DFT results

Compound & System & Theory & Remark & Quadrupole coupling C_Q of ¹⁷O [MHz] \\
\hline
reduced-density amorphous InGaZnO₄ (ρ = 5.53 g cm⁻³) & O atom (bonded to 1 In and 2 Zn; 3.53 Å from the defect) at an O vacancy (charge 0; the missing O was bonded to 1 Ga and 3 Zn; nearest metals Zn at 1.7 Å, Ga at 1.8 Å, Zn at 2.2 Å, Zn at 3.3 Å and Zn at 3.5 Å) & HSE06 on r2SCAN geometries & such values missed their lab check; a learned potential made the glass & 3.76 \\
amorphous In-Ga-Zn oxide (In:Ga:Zn = 5:1:6) & O atom (bonded to 2 In and 2 Zn; to 1 In and 2 Zn without the defect; 2.97 Å from the defect) at an O vacancy holding two H (charge +2; as one H on metal and a hydroxyl; the missing O was bonded to 2 In and 1 Ga; nearest metals Ga at 1.7 Å, In at 2.1 Å, Zn at 3.2 Å, In at 3.3 Å and Zn at 3.4 Å) & LAK on r2SCAN geometries & such values missed their lab check; a learned potential made the glass & -3.43 \\
a-In–Ga–Zn–O with cation ratio In:Ga:Zn = 2:1:2 & O atom (bonded to 1 Ga and 2 Zn at 1.80 to 1.94 Å), quenched structure 4, no defects & LAK on r2SCAN geometries & such values missed their lab check; a learned potential made the glass; the sign means little, as η is near 1 & 4.51 \\
amorphous In-Ga oxide (In:Ga = 1:1) & O atom (bonded to 3 In; 3.47 Å from the defect) at an O vacancy holding one H (charge +1; as H on metal; the missing O was bonded to 2 In and 1 Ga; nearest metals In at 1.8 Å, In at 2.0 Å, Ga at 2.8 Å, In at 3.6 Å and Ga at 3.7 Å) & LAK on r2SCAN geometries & such values missed their lab check; a learned potential made the glass; includes a lasting rearrangement of the glass & 5.01 \\